DFT results

Compound  Symmetry  Method  Lowest zone-center optical phonon frequency (negative if imaginary) [cm^-1]
monoclinic Bi₃SbS₃Te₃  Pm, No. 6  r2SCAN+D3(BJ)  -54.12
cubic LaYInAl  F4̄3m, No. 216  rev-vdW-DF2  121.4